We ran r²SCAN on Co diffusion along the [1-210] symmetric tilt boundary with a (10-12) boundary plane in hcp Ru (remark: this method missed its lab check) and found that its solute segregation energy from the preferred site in bulk ruthenium (negative for binding) is -0.55 eV.